RPBE//rev-vdW-DF2 gives the CH₃CH₂CH₂CH₃* → CH₃CH₂CH₂CH₂* + H* step on the Al-terminated γ-TiAl(110) slab (remark: the reactant is unbound in this method, so this means little) an activation barrier from the adsorbed reactant of 1.81 eV.